crystal & space group & experimental value & theory & a-axis lattice constant [Å] & calculated density [g/cm3] & mean NN distance [Å] & average bond length from U to its 6 closest atoms [Å] \\
\hline
uranium arsenide & Fm$\bar{3}$m & a = 5.77 Å (NaCl type), density = 10.77 g/cm³ (face-centred cubic) & PBEsol & 5.681 & 11.34 & 2.840 & 2.840 \\